Computed values

With optB86b-vdW, we obtain for KInSe2 (C2/c, No. 15) a ΔE_f of -0.91 eV/atom.

Calculations on rock-salt CrN (Fm-3m) with BEEF-vdW yield a ΔE_f of -0.46 eV/atom. Measurements on CrN (Fm-3m) find a formation enthalpy of -117.88 kJ/mol (298 K).

Calculations on B4C (Cm) with r2SCAN yield a ΔE_f of -0.12 eV/atom. Measurements on B4C (R-3m) find a formation enthalpy of -71.1 kJ/mol, or -0.147 eV/atom (298.15 K).

With MS2, we obtain for KZn4(BO3)3 (P2/c) a ΔE_f of -1.95 eV/atom.

With r²SCAN0, we obtain for tetragonal spinel LiZnNbO4 a ΔE_f of -2.52 eV/atom.

Calculations on chalcopyrite CuGaSe2 (I-42d, No. 122) with BLYP yield a ΔE_f of -0.51 eV/atom. As measured, it has a formation enthalpy of -0.8203 eV/atom.

With LAK, we obtain for Cs3Sb2Br9 (P-3m1, No. 164) a ΔE_f of -1.33 eV/atom.

With HSEsol, we obtain for IrSe2 (Pnma, No. 62) a ΔE_f of -0.54 eV/atom.